rock salt ZnO with Ca on 50% of the cation sites, stress-free, one quasi-random Zn24Ca24O48 cell
functional: r2SCAN+rVV10
average Bader charge of Zn: 1.27 e
average Bader charge of Ca: 1.52 e
average Bader charge of O: -1.40 e